OFR2 run on ReMoS3Se in Cm, neutral point defect Mo_Re (next to 6 S), supercell of 24 atoms (remark: doubtful: the average over energy may be far from the value at the Fermi level itself, and can even change the other way) finished: near-Fermi-level density of states (DOS, window half-width ≈ 0.4 eV) = 0.438 states/eV per atom
BLYP run on Al21Pt8 in I41/a, point defect Co_Pt (10-fold site), 1 out of 16 finished: near-Fermi-level density of states (DOS, window half-width ≈ 0.4 eV) = 0.219 states/eV per atom
LDA run on B2 InPd, point defect Mg_In, 1 out of 16 finished: near-Fermi-level density of states (DOS, window half-width ≈ 0.4 eV) = 0.355 states/eV per atom
HSE06 run on In2SbSe in P4/mmm finished: near-Fermi-level density of states (DOS, window half-width ≈ 0.4 eV) = 0.270 states/eV per atom
HLE17 run on TiAsSe4 in P2/m finished: near-Fermi-level density of states (DOS, window half-width ≈ 0.4 eV) = 0.470 states/eV per atom
BEEF-vdW run on Ni4Zr3Si2 in P31m, neutral point defect Vac_Zr, supercell of 27 atoms finished: near-Fermi-level density of states (DOS, window half-width ≈ 0.4 eV) = 0.790 states/eV per atom
LDA run on GaTi3 in Pm-3n, neutral point defect Ti_Ga, supercell of 32 atoms finished: near-Fermi-level density of states (DOS, window half-width ≈ 0.4 eV) = 1.311 states/eV per atom
r2SCAN run on Ba2InGa3Ge4 in P-4m2, Zn substituting for In, 1 in 4 finished: near-Fermi-level density of states (DOS, window half-width ≈ 0.4 eV) = 0.294 states/eV per atom
GFN1-xTB (tight binding) run on SnSi4C3Ge2 in P3m1, point defect N_C (next to 1 Si), 1 out of 9 finished: near-Fermi-level density of states (DOS, window half-width ≈ 0.4 eV) = 0.163 states/eV per atom
r²SCAN+D3(BJ)-ATM+SOC run on infinite-layer CuCaO2, point defect Sc_Ca, 1 out of 8 finished: near-Fermi-level density of states (DOS, window half-width ≈ 0.4 eV) = 0.162 states/eV per atom
vdW-DF3-opt1 run on MoW2NbS8 in Imm2, point defect Bi_W, 1 out of 4 finished: near-Fermi-level density of states (DOS, window half-width ≈ 0.4 eV) = 0.415 states/eV per atom
PBEsol run on Sn3Si2 in Imma finished: near-Fermi-level density of states (DOS, window half-width ≈ 0.4 eV) = 0.134 states/eV per atom
PBEsol run on InPt6W in P4/mmm, neutral point defect W_In, supercell of 32 atoms finished: near-Fermi-level density of states (DOS, window half-width ≈ 0.4 eV) = 0.815 states/eV per atom
HSE03 run on SnTi2 in Cmcm finished: near-Fermi-level density of states (DOS, window half-width ≈ 0.4 eV) = 0.855 states/eV per atom
r²SCAN+rVV10 run on Ga4Co2Mn in P4/mmm, neutral point defect B_i, supercell of 28 atoms finished: near-Fermi-level density of states (DOS, window half-width ≈ 0.4 eV) = 0.455 states/eV per atom, maximum spin magnetic moment on a single atom = 3.223 μ_B
r²SCAN+SOC run on LaCuO3 in R-3c finished: near-Fermi-level density of states (DOS, window half-width ≈ 0.4 eV) = 0.242 states/eV per atom
PBEsol run on SnIn3Au2 in P-4m2 finished: near-Fermi-level density of states (DOS, window half-width ≈ 0.4 eV) = 0.344 states/eV per atom
r²SCAN+D3(BJ)+SOC run on Y6As2Sb3Bi in P-1 finished: near-Fermi-level density of states (DOS, window half-width ≈ 0.4 eV) = 0.129 states/eV per atom
HSE06 run on HfZrMoRh in F-43m finished: near-Fermi-level density of states (DOS, window half-width ≈ 0.4 eV) = 0.548 states/eV per atom
HSE06 run on YSi3 in I4/mmm, Cd substituting for Y (site 2 of 2), 1 in 8 (remark: doubtful) finished: near-Fermi-level density of states (DOS, window half-width ≈ 0.4 eV) = 0.310 states/eV per atom
OFR2 run on Pt3V in Pmmn finished: near-Fermi-level density of states (DOS, window half-width ≈ 0.4 eV) = 0.880 states/eV per atom
r2SCAN run on Mo3HfSe2Te6 in P3m1, point defect Sb_Te (site 6 of 6), 1 out of 24 finished: near-Fermi-level density of states (DOS, window half-width ≈ 0.4 eV) = 0.226 states/eV per atom
vdW-DF3-opt1 run on Al2Sc6CO in Fm-3m finished: near-Fermi-level density of states (DOS, window half-width ≈ 0.4 eV) = 0.462 states/eV per atom
HSE06 run on Al2Cu3Ni3 in R3m finished: near-Fermi-level density of states (DOS, window half-width ≈ 0.4 eV) = 0.355 states/eV per atom